DFT results

Q: What does LDA+SOC give for Al2TlMn (space group I4/mmm) (remark: not the ground state)?
A: The computed bandgap energy is 0.00 eV.

Q: What does HSE06 give for Al2Ni3Ca (space group P6/mmm) (at 8 GPa)?
A: The computed bandgap energy is 0.00 eV.

Task: estimate the PBEsol result for Sn2CuIn (space group P4/mmm).
Answer: computed bandgap energy 0.00 eV

Task: estimate the r2SCAN result for NiRhP (space group P4/nmm).
Answer: computed bandgap energy 0.00 eV

Task: estimate the CAM-B3LYP result for SnGe3SSe3 (space group R3m).
Answer: computed bandgap energy 2.09 eV

In experiments on Si0.5Ge0.5 (alloy, amorphous), the optical gap is 1.45 eV (film, hydrogenated a-Si,Ge:H, about 50 at.% Ge, glow discharge, Tauc plot).
Q: What does AM05 give for zinc-blende Si0.5Ge0.5?
A: The computed bandgap energy is 0.53 eV.

Task: estimate the HSE06 result for TiSiC2 (space group P-4m2) (-1.5% uniaxial strain along [110]).
Answer: computed bandgap energy 1.61 eV

Task: estimate the PBEsol result for CaC2-type barium dioxide (+4.5% shear strain between [001] and [110]).
Answer: computed bandgap energy 2.10 eV

Q: What does HISS+SOC give for HgTi2Cl4 (space group C2/m) (at 2 GPa)?
A: The computed bandgap energy is 0.43 eV.

Task: estimate the HISS result for HgNiYSi2 (space group I-4m2).
Answer: computed bandgap energy 0.00 eV

Q: What does HSE12s give for AuMn3N (space group P-4m2)?
A: The computed bandgap energy is 0.00 eV.

Q: What does r2SCAN give for SnSi5 (space group I-4m2) (+3.6% uniaxial strain along [110], other dimensions held)?
A: The computed bandgap energy is 0.34 eV.